Calculated properties

Within DFT (r2SCAN), wurtzite AlN with Ti on 8.33% of the cation sites and C on 8.33% of the anion sites (stress-free, one quasi-random Al44Ti4C4N44 cell) (remark: the same calculation in r2SCAN+rVV10 missed its lab check) is found to have a high-frequency relative permittivity ε∞ perpendicular to c of 4.68 and an electronic dielectric constant along [0001] of 5.01.
layer-ordered wurtzite AlN with dopants filling adjoining basal planes in succession (Mg on 12.5% and Zr on 12.5% of all cation sites) (Al36Mg6Zr6N48 supercell, zero stress) was studied in DFT (PBEsol) (remark: the same calculation in r2SCAN+rVV10 missed its lab check), where its high-frequency relative permittivity ε∞ perpendicular to c equals 5.31 and its electronic dielectric constant along [0001] equals 5.33.
wurtzite Al0.75Sc0.25N alloyed with Zn and Hf at 8.33% and 8.33% of the cation sites, respectively (cell and ions relaxed to zero stress, single Al28Sc12Hf4Zn4N48 SQS cell) was studied in DFT (r2SCAN) (remark: the same calculation in r2SCAN+rVV10 missed its lab check), where its high-frequency relative permittivity ε∞ perpendicular to c equals 5.17 and its electronic dielectric constant along [0001] equals 5.46.
Within DFT-LDA, wurtzite GaN alloyed with Ca and Hf at 16.7% and 16.7% of the cation sites, respectively ((0001) film, +2% epitaxial strain, one Ga32Ca8Hf8N48 SQS supercell) (remark: the same calculation in r2SCAN+rVV10 missed its lab check) is found to have a high-frequency relative permittivity ε∞ perpendicular to c of 6.34 and an electronic dielectric constant along [0001] of 6.44.